Computed values

* bare TiC(100) versus amorphous SiO2 with 4.1 OH per nm², initial uptake of MoCl5 after the inhibitor (dimethylamino)trimethylsilane (100 Pa; a layer with a one-molecule gap in each cell wherever it stays), precursor at 10 Pa: transition-state theory on optB88-vdW//r²SCAN+rVV10 (no better than guessing on published processes) (remark: r2SCAN+rVV10 missed its lab check on sticking probabilities; first steps on ideal surfaces, not a film's selectivity; one patch of a glass that a learned potential made; the slab has a lower form; this approach missed its lab check on selectivity) decimal log of the ratio of uptake rates on TiC(100) and on SiO2 at 250 °C 5.6